r2SCAN+D4 predicts that Ba8As4OH2 (space group #139) has a computed minimum direct energy gap of 0.923 eV.